Computed values

LAK ΔSCF on r²SCAN geometries run on monoclinic HfO2(010) sandwiched between TiN(001) electrodes with an excess of 7.5 O atoms/nm², Ti atom (bonded to 4 N at 1.90 to 2.22 Å and 2 O at 2.02 to 2.31 Å; 2.6 Å from the defect's centre; in the electrode's outer plane) at an N vacancy (in the electrode's outer plane) in a stack (remark: atoms' shifts narrowly missed their lab check; one small model of the interface; includes a wider rearrangement of the stack; atoms move off their sites) finished: ΔBE (Ti 2p, same atom, with defect minus without) = -0.59 eV